DFT results

## TiPdPb (F-43m, No. 216)
DFT (PBEsol) results
remark: doubtful
low-frequency dielectric constant: 31.9

## LuSbO$_{4}$ (I4$_{1}$/a, No. 88)
r²SCAN+D3(BJ) results
low-frequency dielectric constant: 34.5

## ordered In$_{0.5}$Al$_{0.5}$P (P-4m2, No. 115), +1% uniaxial strain along [001]
DFT (PBEsol) results
low-frequency dielectric constant: 12.1

## MgSb$_{2}$O$_{6}$ (P-31m, No. 162)
DFT (PBEsol) results
low-frequency dielectric constant: 10.1

## K2TiWN4 (I-4)
DFT (PBEsol) results
low-frequency dielectric constant: 15.5

## Zr$_{3}$Pt$_{4}$P$_{4}$ (I-42m, No. 121)
r²SCAN+D3(BJ) results
remark: doubtful
low-frequency dielectric constant: 18.4

## LaSiNbO$_{6}$ (P-31c, No. 163)
DFT (PBEsol) results
low-frequency dielectric constant: 28.2

## KCuC$_{2}$N$_{2}$ (R-3m, No. 166)
DFT (PBEsol) results
low-frequency dielectric constant: 3.7

## BaGe$_{4}$O$_{9}$ (P321, No. 150), +1.6% biaxial strain in the (11-20) plane, other dimensions held
DFT (PBEsol) results
low-frequency dielectric constant: 12.2

## GeSiO4 (C2221), +1% biaxial strain in the (010) plane
DFT (PBEsol) results
low-frequency dielectric constant: 4.8

## monoclinic HfO$_{2}$ (P2$_{1}$/c, No. 14), -2.25% biaxial strain in the (001) plane
DFT (PBEsol) results
low-frequency dielectric constant: 16.7
experiment: unstrained HfO2 (monoclinic, P21/c): static permittivity 17

## ZnSiO3 (Ibam), -1% uniaxial strain along [001]
DFT (PBEsol) results
low-frequency dielectric constant: 5.8